Ba3PbS4 (Pm-3m) | r²SCAN+rVV10 | hole mass in the heaviest direction 0.31 mₑ | holes' distance to the next band at their edge 0.83 eV | electrons' least distance to the next band, among the states near their edge 0.00 eV | holes' least distance to the next band, among the states near their edge 0.71 eV | distance from the electrons' edge to the other spin's 0.00 eV | distance from the holes' edge to the other spin's 0.00 eV